| Compound | System | Theory | Remark | Result |
|---|---|---|---|---|
| layered hexagonal phase of AlN with an indium cation fraction of 16.7%, constrained to stay flat | εxx = εyy = -3% referred to the wurtzite phase's (0001) plane, one SQS realization, Al40In8N48 | DFT-r2SCAN | the same calculation in HSE06 missed its lab check | calculated VBM–CBM gap (counting any defect levels) 2.3 eV |
| rutile TiO2 with 2 Al_Ti and 1 V_O per 8-f.u. cell | lowest arrangement found, (101) film strained 50% of the way to the lattice of MoO2, space group P1 | DD-PBE0 on r2SCAN+rVV10 geometries | not checked against measurements | calculated VBM–CBM gap 3.8 eV |
| Ruddlesden-Popper Sr4Ti3O10 | (001) film at -1% biaxial strain, space group Cmce | r2SCAN+rVV10 | not checked against measurements | calculated VBM–CBM gap 2.4 eV |
| TiO2 (rutile phase, 8-f.u. supercell, 1 O replaced with S) | stress-free, space group Cm | DD-PBE0 on r2SCAN+rVV10 geometries | not checked against measurements | calculated VBM–CBM gap 2.4 eV |
| polar orthorhombic (Pca21) ZrO2 with Y on 6.25% of the cation sites and compensating vacancies on 1.56% of the O sites | (111) film at -1% biaxial strain, one quasi-random Zr30Y2O63 cell, uniform polarization reversal through the tetragonal structure | HSE06 on r2SCAN+rVV10 geometries | - | calculated VBM–CBM gap (at the transition state) 5.2 eV |
| layered hexagonal phase of AlN with an yttrium cation fraction of 16.7%, constrained to stay flat | εxx = εyy = +2% referred to the wurtzite phase's (0001) plane, one SQS realization, Al40Y8N48 | HSE06 on r2SCAN+rVV10 geometries | this method missed its lab check | calculated VBM–CBM gap (counting any defect levels) 3.2 eV |
| HfO2 (polar orthorhombic Pca2₁) doped with In on 18.8% of the cation sublattice and charge-balanced by vacancies on 4.69% of O sites | zero stress, one Hf26In6O61 special quasirandom structure (SQS) | DFT (LDA) | not checked against measurements | calculated VBM–CBM gap (counting any defect levels) 2.9 eV |
| layered hexagonal phase of Al0.75Sc0.25N with a boron cation fraction of 12.5%, constrained to stay flat | zero stress, one Al30Sc12B6N48 special quasirandom structure (SQS) | DFT (LDA) | the same calculation in HSE06 missed its lab check | calculated VBM–CBM gap (counting any defect levels) 1.5 eV |